Calculated properties

Q: What does PBEsol give for SnNa₂GeBr₆ (space group No. 146)?
A: The C13 is 12.04 GPa, the C33 is 23.68 GPa, the C44 is 7.93 GPa, the VRH Poisson's ratio is 0.338, the longitudinal sound velocity vl (polycrystalline) is 2.363 km s⁻¹ and the polycrystalline shear wave velocity is 1.168 km s⁻¹.

Q: What does PBEsol give for Zn₂RhBa (space group No. 160)?
A: The C13 is 23.92 GPa, the C33 is 84.29 GPa, the C44 is 10.57 GPa, the free-carrier plasma energy averaged over all directions is 3.554 eV, the unscreened plasma energy in the basal plane is 4.047 eV and the Drude ħω_p (c-axis component) is 2.264 eV.

Q: What does SG4 give for AuIrO2 (space group P63/mmc)?
A: The C13 is 173.6 GPa, the C33 is 322.9 GPa, the C44 is 25.85 GPa, the VRH Poisson's ratio is 0.401, the longitudinal sound velocity vl (polycrystalline) is 4.361 km s⁻¹ and the polycrystalline shear wave velocity is 1.776 km s⁻¹.

Q: What does PBEsol give for ordered Mg₀.₈Zn₀.₂S (space group No. 119)?
A: The C13 is 53.45 GPa, the C33 is 78.81 GPa, the C44 is 29.03 GPa, the VRH Poisson's ratio is 0.350, the longitudinal sound velocity vl (polycrystalline) is 6.004 km s⁻¹ and the polycrystalline shear wave velocity is 2.881 km s⁻¹.

Q: What does rVV10 give for As2S2Se (space group R-3m)?
A: The C13 is 23.25 GPa, the C33 is 46.63 GPa, the C44 is 22.80 GPa and the VRH Poisson's ratio is 0.245.

Task: estimate the HSE06 result for SnSrAg₂Cl₆ (space group No. 146).
Answer: C13 17.25 GPa, C33 25.43 GPa, C44 6.75 GPa, VRH Poisson's ratio 0.372, longitudinal sound velocity vl (polycrystalline) 2.850 km s⁻¹ and polycrystalline shear wave velocity 1.286 km s⁻¹

Q: What does PBEsol give for ScRbTe₂ (space group No. 166)?
A: The C13 is 20.76 GPa, the C33 is 59.57 GPa, the C44 is 21.86 GPa, the VRH Poisson's ratio is 0.254, the longitudinal sound velocity vl (polycrystalline) is 3.465 km s⁻¹ and the polycrystalline shear wave velocity is 1.990 km s⁻¹.

Task: estimate the PBEsol result for Al₆GaSb₇ (space group No. 119).
Answer: C13 39.97 GPa, C33 79.51 GPa, C44 37.15 GPa, VRH Poisson's ratio 0.268, Vickers hardness predicted by an empirical model 4.434 GPa and longitudinal sound velocity vl (polycrystalline) 4.580 km s⁻¹

Q: What does PBEsol give for AuScO₂ (space group No. 166)?
A: The C13 is 119.0 GPa, the C33 is 386.3 GPa, the C44 is 18.48 GPa, the VRH Poisson's ratio is 0.368, the longitudinal sound velocity vl (polycrystalline) is 4.986 km s⁻¹ and the polycrystalline shear wave velocity is 2.276 km s⁻¹.

Q: What does PBEsol give for ordered Cd₀.₄Zn₀.₆Te (space group No. 119)?
A: The C13 is 38.32 GPa, the C33 is 63.77 GPa, the C44 is 25.57 GPa, the VRH Poisson's ratio is 0.319, the longitudinal sound velocity vl (polycrystalline) is 3.518 km s⁻¹ and the polycrystalline shear wave velocity is 1.815 km s⁻¹.

Q: What does LDA give for VTlF₆ (space group No. 166)?
A: The C13 is 14.13 GPa, the C33 is 72.20 GPa, the C44 is 3.63 GPa, the VRH Poisson's ratio is 0.356, the longitudinal sound velocity vl (polycrystalline) is 3.074 km s⁻¹ and the polycrystalline shear wave velocity is 1.452 km s⁻¹.

Q: What does r2SCAN give for NbInMg₂O₆ (space group No. 146)?
A: The C13 is 96.63 GPa, the C33 is 263.1 GPa, the C44 is 77.88 GPa, the VRH Poisson's ratio is 0.286, the longitudinal sound velocity vl (polycrystalline) is 7.250 km s⁻¹ and the polycrystalline shear wave velocity is 3.972 km s⁻¹.

Task: estimate the PBEsol result for Hf3Co4Zn (space group R-3m).
Answer: C13 118.0 GPa, C33 282.7 GPa, C44 57.93 GPa, largest single-site spin moment (m_max) 0.664 μB, VRH Poisson's ratio 0.329 and longitudinal sound velocity vl (polycrystalline) 4.627 km s⁻¹

Task: estimate the rVV10 result for VWSe2Te2 (space group P-6m2).
Answer: C13 13.65 GPa, C33 50.96 GPa, C44 12.34 GPa, largest single-site spin moment (m_max) 0.928 μB and VRH Poisson's ratio 0.269

Q: What does PBEsol give for InAl2PAs2 (space group I-4m2)?
A: The C13 is 54.80 GPa, the C33 is 99.54 GPa, the C44 is 45.98 GPa, the VRH Poisson's ratio is 0.284, the Vickers hardness predicted by an empirical model is 5.398 GPa and the longitudinal sound velocity vl (polycrystalline) is 5.383 km s⁻¹.

Q: What does PBEsol give for TlLaSe₂ (space group No. 166)?
A: The C13 is 29.70 GPa, the C33 is 58.33 GPa, the C44 is 26.24 GPa, the VRH Poisson's ratio is 0.280, the longitudinal sound velocity vl (polycrystalline) is 3.179 km s⁻¹ and the polycrystalline shear wave velocity is 1.759 km s⁻¹.